DFT results

Ag₅Zn₂Al (#55); r2SCAN; nearest neighbours (Ag–Al) 2.70 Å; nearest neighbours (Ag–Zn) 2.76 Å
YMg4Rh (Pmma); r2SCAN; interband ε2 (0.5 eV) 95; interband ε2 (0.75 eV) 61; interband ε2 (1 eV) 43; interband ε2 (1.25 eV) 26; interband ε2 (1.5 eV) 18; interband ε2 (2 eV) 14
ZrCo₆Ge₆ (#191); r2SCAN; shear modulus 110 GPa; Young's modulus 277 GPa; Poisson ratio 0.26; density 8.72 g/cm³; hydrostatic bulk modulus 186 GPa; universal anisotropy index 0.15; vs experimental value: density 8.45 g/cm³
ordered PdSn₀.₂₅Si₀.₇₅ (#6); r2SCAN; electrons per atom (filled shells, Si 3p) 2.7; band centre from the Fermi level (filled shells, Si 3p) -4.19 eV